amorphous InGaZnO4 quenched at 270 K/ps, O atom (neighbours Zn at 1.91 Å (which has 4 O), Zn at 1.95 Å (3 O), Zn at 2.05 Å (4 O), In at 2.23 Å (5 O); 2.68 Å from the defect) at an O vacancy (charge 0; the missing O was bonded to 2 In, 1 Ga and 1 Zn; nearest metals Ga at 1.6 Å, In at 1.9 Å, Zn at 2.0 Å, In at 2.3 Å and In at 3.6 Å), 1 eV broadening applied, energy calibrant: measured ZnO peak; r2SCAN with a full core hole (remark: such values missed their lab check; a learned potential made the glass); O K-edge onset energy (σ = 0.25 Mb) 532.09 eV; normalized first moment of the O K-edge XAS spectrum over 528–548 eV 538.39 eV; position of the 1st of 2 absorption peaks at the O K edge 535.3 eV; E_peak (O K-edge XAS, 2nd of 2 peaks) 546.6 eV